| Compound | Symmetry | System | Theory | Result |
|---|---|---|---|---|
| W2MoO9 | Cmmm | +2% biaxial strain in the (010) plane | DFT (PBE) | strain energy E_s 16.41 meV per atom; direction-averaged in-plane stress σ_ip (positive for tension) 8.448 GPa |
| BaAlGe | P-6m2 | biaxially strained by +0.75% in the (0001) plane | DFT (PBE) | out-of-plane strain normal to (0001) -0.431 % |
| GeSiCSn | Pmm2 | - | PET-MAD-S 1.6 (machine-learned potential) | average volume per atom 18.1 A^3/atom |
| γ-molybdenum monocarbide | P-6m2 | - | DFT (PBEsol) | average volume per atom 10.2 A^3/atom |